DFT results

HSE06 with spin–orbit coupling run on double perovskite Ba2YBiO6, p-type carriers finished: Seebeck coefficient at 600 K (doping 1e+18 per cm³) = 832 μV/K, Seebeck coefficient at 600 K (doping 1e+19 per cm³) = 634 μV/K, Seebeck coefficient at 600 K (doping 1e+20 per cm³) = 435 μV/K, Seebeck coefficient at 600 K (doping 1e+21 per cm³) = 240 μV/K
r2SCAN with spin–orbit coupling run on beta-Sn2P2O7, electrons in the conduction band finished: Seebeck coefficient at 600 K (doping 1e+21 per cm³) = -25 μV/K
HSE06 with spin–orbit coupling run on Cs2CdFe(CN)6 (space group Fm-3m), electrons in the conduction band finished: Seebeck coefficient at 600 K (doping 1e+18 per cm³) = -514 μV/K, Seebeck coefficient at 600 K (doping 1e+19 per cm³) = -318 μV/K, Seebeck coefficient at 600 K (doping 1e+20 per cm³) = -140 μV/K, Seebeck coefficient at 600 K (doping 1e+21 per cm³) = -92 μV/K
r2SCAN with spin–orbit coupling run on Ba2AlTe4 (space group P21/m), electrons (remark: The undoped crystal's own electrons and holes change the coefficient by 10 μV/K or more up to 10²¹ per cm³ at 300 K, up to 10²¹ at 600 K and up to 10²¹ at 900 K, and the second set's often at heavier doping and lower temperature too. Those values, of which some even have their sign reversed, hang on the overlap, and on giving electrons and holes the same relaxation time. r2SCAN can close a real gap. HSE06 gives these bands no gap) finished: Seebeck coefficient at 600 K (doping 1e+20 per cm³) = 0 μV/K
HSE06 with spin–orbit coupling run on half-Heusler TiRhSb (space group F-43m), electrons finished: Seebeck coefficient at 600 K (doping 1e+18 per cm³) = -802 μV/K, Seebeck coefficient at 600 K (doping 1e+19 per cm³) = -604 μV/K, Seebeck coefficient at 600 K (doping 1e+20 per cm³) = -407 μV/K, Seebeck coefficient at 600 K (doping 1e+21 per cm³) = -218 μV/K
HSE06 with spin–orbit coupling run on Cs2UO2Cl4 (space group C2/m), p-type carriers (remark: The holes are so heavy that they may hop rather than move in bands, which the calculation assumes) finished: Seebeck coefficient at 600 K (doping 1e+18 per cm³) = 796 μV/K, Seebeck coefficient at 600 K (doping 1e+19 per cm³) = 598 μV/K, Seebeck coefficient at 600 K (doping 1e+20 per cm³) = 399 μV/K, Seebeck coefficient at 600 K (doping 1e+21 per cm³) = 200 μV/K
HSE06 with spin–orbit coupling run on Tl2PtCl6 (space group Fm-3m), p-type carriers finished: Seebeck coefficient at 600 K (doping 1e+18 per cm³) = 802 μV/K, Seebeck coefficient at 600 K (doping 1e+19 per cm³) = 604 μV/K, Seebeck coefficient at 600 K (doping 1e+20 per cm³) = 405 μV/K, Seebeck coefficient at 600 K (doping 1e+21 per cm³) = 207 μV/K
HSE06 with spin–orbit coupling run on Ge3As2Te6 (space group R3m), p-type carriers finished: Seebeck coefficient at 600 K (doping 1e+21 per cm³) = 25 μV/K
HSE06 with spin–orbit coupling run on rhombohedral Bi2Te3 (space group R-3m), electrons in the conduction band finished: Seebeck coefficient at 600 K (doping 1e+18 per cm³) = 0 μV/K
HSE06 with spin–orbit coupling run on ZnBeTe2 (space group I-42d), electrons in the conduction band finished: Seebeck coefficient at 600 K (doping 1e+18 per cm³) = -578 μV/K, Seebeck coefficient at 600 K (doping 1e+19 per cm³) = -382 μV/K, Seebeck coefficient at 600 K (doping 1e+20 per cm³) = -209 μV/K, Seebeck coefficient at 600 K (doping 1e+21 per cm³) = -101 μV/K
r2SCAN with spin–orbit coupling run on ZnS (space group P3m1), electrons in the conduction band finished: Seebeck coefficient at 600 K (doping 1e+19 per cm³) = -188 μV/K, Seebeck coefficient at 600 K (doping 1e+20 per cm³) = -60 μV/K
HSE06 with spin–orbit coupling run on Ba2LaAuO6 (space group Fm-3m), p-type carriers finished: Seebeck coefficient at 600 K (doping 1e+18 per cm³) = 824 μV/K, Seebeck coefficient at 600 K (doping 1e+19 per cm³) = 626 μV/K, Seebeck coefficient at 600 K (doping 1e+20 per cm³) = 428 μV/K, Seebeck coefficient at 600 K (doping 1e+21 per cm³) = 238 μV/K
r2SCAN with spin–orbit coupling run on NbNiB2 (space group Pnma), p-type carriers (remark: The undoped crystal's own electrons and holes change the coefficient by 10 μV/K or more up to 10²¹ per cm³ at 300 K, up to 10²¹ at 600 K and up to 10²¹ at 900 K, and the second set's often at heavier doping and lower temperature too. Those values, of which some even have their sign reversed, hang on the overlap, and on giving electrons and holes the same relaxation time. r2SCAN can close a real gap) finished: Seebeck coefficient at 600 K (doping 1e+18 per cm³) = -3 μV/K, Seebeck coefficient at 600 K (doping 1e+19 per cm³) = -3 μV/K, Seebeck coefficient at 600 K (doping 1e+20 per cm³) = -3 μV/K, Seebeck coefficient at 600 K (doping 1e+21 per cm³) = 2 μV/K
r2SCAN with spin–orbit coupling run on SiC (space group P3m1), p-type carriers finished: Seebeck coefficient at 600 K (doping 1e+20 per cm³) = 294 μV/K
HSE06 with spin–orbit coupling run on Ca3Al2Si2 (space group Immm), electrons finished: Seebeck coefficient at 600 K (doping 1e+19 per cm³) = 0 μV/K
HSE06 with spin–orbit coupling run on Ba(OH)Cl (space group Pnma), electrons in the conduction band finished: Seebeck coefficient at 600 K (doping 1e+18 per cm³) = -516 μV/K, Seebeck coefficient at 600 K (doping 1e+19 per cm³) = -321 μV/K, Seebeck coefficient at 600 K (doping 1e+20 per cm³) = -148 μV/K, Seebeck coefficient at 600 K (doping 1e+21 per cm³) = -70 μV/K
HSE06 with spin–orbit coupling run on CaCuTeF (space group P4/nmm), electrons in the conduction band finished: Seebeck coefficient at 600 K (doping 1e+18 per cm³) = -719 μV/K, Seebeck coefficient at 600 K (doping 1e+19 per cm³) = -521 μV/K, Seebeck coefficient at 600 K (doping 1e+20 per cm³) = -326 μV/K, Seebeck coefficient at 600 K (doping 1e+21 per cm³) = -155 μV/K
HSE06 with spin–orbit coupling run on Na2(NH3)2B12H12 (space group P-3m1), holes (remark: The holes are so heavy that they may hop rather than move in bands, which the calculation assumes) finished: Seebeck coefficient at 600 K (doping 1e+18 per cm³) = 868 μV/K, Seebeck coefficient at 600 K (doping 1e+19 per cm³) = 670 μV/K, Seebeck coefficient at 600 K (doping 1e+20 per cm³) = 472 μV/K, Seebeck coefficient at 600 K (doping 1e+21 per cm³) = 274 μV/K
r2SCAN with spin–orbit coupling run on ZrGeTe (space group P4/nmm), p-type carriers (remark: The undoped crystal's own electrons and holes change the coefficient by 10 μV/K or more up to 10²¹ per cm³ at 300 K, up to 10²¹ at 600 K and up to 10²¹ at 900 K, and the second set's often at heavier doping and lower temperature too. Those values, of which some even have their sign reversed, hang on the overlap, and on giving electrons and holes the same relaxation time. r2SCAN can close a real gap. HSE06 gives these bands no gap) finished: Seebeck coefficient at 600 K (doping 1e+18 per cm³) = -1 μV/K, Seebeck coefficient at 600 K (doping 1e+19 per cm³) = -1 μV/K, Seebeck coefficient at 600 K (doping 1e+20 per cm³) = -1 μV/K
HSE06 with spin–orbit coupling run on beta-CdP2, electrons in the conduction band finished: Seebeck coefficient at 600 K (doping 1e+18 per cm³) = -603 μV/K, Seebeck coefficient at 600 K (doping 1e+19 per cm³) = -406 μV/K, Seebeck coefficient at 600 K (doping 1e+20 per cm³) = -213 μV/K, Seebeck coefficient at 600 K (doping 1e+21 per cm³) = -75 μV/K
r2SCAN with spin–orbit coupling run on La5Pb3P (space group P63/mcm), holes (remark: The undoped crystal's own electrons and holes change the coefficient by 10 μV/K or more up to 10²⁰ per cm³ at 300 K, up to 10²¹ at 600 K and up to 10²¹ at 900 K, and the second set's often at heavier doping and lower temperature too. Those values, of which some even have their sign reversed, hang on the gap, and on giving electrons and holes the same relaxation time. r2SCAN can close a real gap) finished: Seebeck coefficient at 600 K (doping 1e+20 per cm³) = -10 μV/K
HSE06 with spin–orbit coupling run on CaMgTe2 (space group R-3m), electrons in the conduction band finished: Seebeck coefficient at 600 K (doping 1e+18 per cm³) = -564 μV/K, Seebeck coefficient at 600 K (doping 1e+19 per cm³) = -368 μV/K, Seebeck coefficient at 600 K (doping 1e+20 per cm³) = -192 μV/K, Seebeck coefficient at 600 K (doping 1e+21 per cm³) = -87 μV/K
r2SCAN with spin–orbit coupling run on Ba6Nb2O11 (space group P1), p-type carriers (remark: The holes are so heavy that they may hop rather than move in bands, which the calculation assumes) finished: Seebeck coefficient at 600 K (doping 1e+18 per cm³) = 772 μV/K, Seebeck coefficient at 600 K (doping 1e+19 per cm³) = 573 μV/K, Seebeck coefficient at 600 K (doping 1e+20 per cm³) = 374 μV/K, Seebeck coefficient at 600 K (doping 1e+21 per cm³) = 168 μV/K
HSE06 with spin–orbit coupling run on SrTiSiO5 (space group C2/c), electrons in the conduction band finished: Seebeck coefficient at 600 K (doping 1e+18 per cm³) = -779 μV/K, Seebeck coefficient at 600 K (doping 1e+19 per cm³) = -580 μV/K, Seebeck coefficient at 600 K (doping 1e+20 per cm³) = -382 μV/K, Seebeck coefficient at 600 K (doping 1e+21 per cm³) = -186 μV/K
r2SCAN with spin–orbit coupling run on D023 HfAl3 (space group I4/mmm), electrons in the conduction band (remark: The undoped crystal's own electrons and holes change the coefficient by 10 μV/K or more up to 10²¹ per cm³ at 300 K, up to 10²¹ at 600 K and up to 10²¹ at 900 K, and the second set's often at heavier doping and lower temperature too. Those values, of which some even have their sign reversed, hang on the overlap, and on giving electrons and holes the same relaxation time) finished: Seebeck coefficient at 600 K (doping 1e+18 per cm³) = -1 μV/K, Seebeck coefficient at 600 K (doping 1e+19 per cm³) = -1 μV/K, Seebeck coefficient at 600 K (doping 1e+21 per cm³) = 0 μV/K
HSE06 with spin–orbit coupling run on half-Heusler TiRhBi, p-type carriers finished: Seebeck coefficient at 600 K (doping 1e+18 per cm³) = 681 μV/K, Seebeck coefficient at 600 K (doping 1e+19 per cm³) = 483 μV/K, Seebeck coefficient at 600 K (doping 1e+20 per cm³) = 289 μV/K, Seebeck coefficient at 600 K (doping 1e+21 per cm³) = 127 μV/K
HSE06 with spin–orbit coupling run on LaHBr2 (space group P63/mmc), electrons finished: Seebeck coefficient at 600 K (doping 1e+18 per cm³) = -643 μV/K, Seebeck coefficient at 600 K (doping 1e+19 per cm³) = -446 μV/K, Seebeck coefficient at 600 K (doping 1e+20 per cm³) = -263 μV/K, Seebeck coefficient at 600 K (doping 1e+21 per cm³) = -149 μV/K
HSE06 with spin–orbit coupling run on alpha-BaCaAlF7, p-type carriers (remark: The holes are so heavy that they may hop rather than move in bands, which the calculation assumes) finished: Seebeck coefficient at 600 K (doping 1e+18 per cm³) = 777 μV/K, Seebeck coefficient at 600 K (doping 1e+19 per cm³) = 578 μV/K, Seebeck coefficient at 600 K (doping 1e+20 per cm³) = 379 μV/K, Seebeck coefficient at 600 K (doping 1e+21 per cm³) = 175 μV/K
r2SCAN with spin–orbit coupling run on AuInSnSe3 (space group Cmcm), electrons in the conduction band (remark: The undoped crystal's own electrons and holes change the coefficient by 10 μV/K or more up to 10¹⁹ per cm³ at 600 K and up to 10¹⁹ at 900 K, and the second set's often at heavier doping and lower temperature too. Those values hang on the gap, and on giving electrons and holes the same relaxation time. r2SCAN usually makes a gap too narrow. HSE06 gives these bands a gap of 0.63 eV) finished: Seebeck coefficient at 600 K (doping 1e+21 per cm³) = -74 μV/K
HSE06 with spin–orbit coupling run on Ca3CoScO6 (space group R-3c), p-type carriers finished: Seebeck coefficient at 600 K (doping 1e+18 per cm³) = 750 μV/K, Seebeck coefficient at 600 K (doping 1e+19 per cm³) = 552 μV/K, Seebeck coefficient at 600 K (doping 1e+20 per cm³) = 356 μV/K, Seebeck coefficient at 600 K (doping 1e+21 per cm³) = 178 μV/K
HSE06 with spin–orbit coupling run on marcasite FeTe2 (space group Pnnm), electrons in the conduction band finished: Seebeck coefficient at 600 K (doping 1e+18 per cm³) = -765 μV/K, Seebeck coefficient at 600 K (doping 1e+19 per cm³) = -568 μV/K, Seebeck coefficient at 600 K (doping 1e+20 per cm³) = -374 μV/K, Seebeck coefficient at 600 K (doping 1e+21 per cm³) = -204 μV/K
HSE06 with spin–orbit coupling run on BiAsTe3 (space group P21/m), p-type carriers finished: Seebeck coefficient at 600 K (doping 1e+18 per cm³) = -16 μV/K